Ba8Pb2Sn3Sb3O24 (No. 221) / r2SCAN meta-GGA / G 78 GPa / Young modulus 197 GPa
CsMgI3 (P63/mmc) / r²SCAN+rVV10 / net magnetic moment μ 0.0 μB/atom